DFT results

Compound, Symmetry, Case, Method, Remark, Isotropic part of the ²⁵Mg hyperfine tensor [MHz], Anisotropic ²⁵Mg hyperfine coupling constant b (A∥ = a + 2b) [MHz]
MgO, -, "pair made of Al at the Mg position and H in an interstitial position, charge +1, spin 1/2, about Cs symmetry, nucleus: Mg with 1 H at 1.91 Å and 6 O at 2.08 to 2.18 Å, 1.91 Å from the atom with the most spin", PBEsol on HSE06 geometries, this charge is never the stable one; the isotropic part lacks core polarization, 1.89, -0.46
BN, F-43m, "Mg on B's site, charge 0, spin 1/2, about C3v symmetry, nucleus: Mg with 4 N at 1.82 to 1.87 Å, part of the defect, 1.87 Å from the atom with the most spin", PBEsol on HSE06 geometries, the isotropic part lacks core polarization, 3.46, -2.41